1. CoNi₄ (I4/m): HSE06 V/N 11.2 Å3/atom
2. KNa₂GaH₆ (Fm-3m): PBEsol+D3(BJ) V/N 13.6 Å3/atom
3. Al₅In₂GaSb₄As₄ (P1): r²SCAN V/N 28.0 Å3/atom
4. Rb6Te5Se (P31m): SevenNet-0+D3(BJ) (machine-learned potential) (remark: doubtful: it relaxed to a cell whose proportions differ from the given one's by over 8%) V/N 42.7 Å3/atom